DFT results

r²SCAN gives the (110) surface of Zr5TiZn4 (space group P4/mmm) (6.9 Å film) a WF of 4.1 eV.
PBEsol+DMFT predicts that LaMnO3 (space group Pnma) has a long-time d-shell moment in the paramagnet (maximum over sites) of 3.863 Bohr magnetons and a largest instantaneous d-shell magnetic moment of 3.996 Bohr magnetons.